Simulation summary

r²SCAN+D3(BJ) gives neutral Ga on the S site in rhombohedral Ga2SeS (space group R3m) (28-atom cell, μ_i = μ_i(pure element)) an E_f of 3.63 eV.
r²SCAN gives orthorhombic KMnO4 (potassium permanganate) (space group Pnma) a heat of formation of -1.57 eV per atom. Measurements on KMnO4 (Pnma) find a formation enthalpy of -813.4 kJ/mol (298 K).
mBEEF predicts that Fe substituting for V in Zn3V2O8 (space group Cmce) (1 in 4) has a total spin magnetic moment of the cell of 3 μ_B and a largest local magnetic moment (spin contribution) of 2.082 μ_B.
HSE06 gives a (100)-oriented surface of monoclinic Al3Ga2P5 (space group C2) (film thickness 4.3 Å) a mean NN distance of 2.263 Å, a film thickness measured between the outermost atomic centers of 3.528 Å and a minimum nearest-neighbour distance of 2.205 Å.
HSE06 gives rhombohedral Y8BTe4S3 (space group R-3m) a near-Fermi-level density of states (DOS, window half-width ≈ 0.4 eV) of 0.266 states/eV per atom.
PET-MAD-S 1.6 (machine-learned potential) gives triclinic BiSn2Cs6Sb5 (space group P1) a K_0 of 16 GPa.
r²SCAN gives Te substituting for Br in Sr2CuO2Br (space group R-3m) (1 in 4) a lattice parameter a of 4.053 Å, a unit-cell parameter c of 28.80 Å, a mean distance between the dopant and its 6 nearest neighbours of 3.292 Å and a volume change per atom of 2.208 %.
r²SCAN predicts that neutral Al on the Fe site in tetragonal AlFeGe (space group I4mm) (27-atom supercell) has a total spin magnetic moment of the cell of 10 μ_B and a largest local magnetic moment (spin contribution) of 1.578 μ_B.
LDA predicts that a (10-10)-oriented slab of Sn4AuCo (roughly 8 Å in thickness, a {211} face of the cubic parent, outermost tin substituted with indium) (remark: doubtful: a label or description may not fit the structure that was computed) has a near-Fermi-level density of states (DOS, window half-width ≈ 0.2 eV) of 0.610 states/eV per atom.
HSE06 predicts that an In substitutional on Cu in stannite CZTSe (1 out of 10) (remark: doubtful) has a calculated widest band gap in the vicinity of the Fermi level of 0.351 eV. Measurements on undoped Cu2ZnSnSe4 (I-4) find a band gap of 1.04 eV.
r²SCAN+rVV10 predicts that a (100)-oriented surface of orthorhombic Ni3V2 (space group Cmcm) (film thickness 12.6 Å) has a work function Φ of 4.60 eV.
PBEsol predicts that MgSc3Ni8 (space group Cm) has a near-Fermi-level density of states (DOS, window half-width ≈ 0.4 eV) of 0.844 states/eV per atom.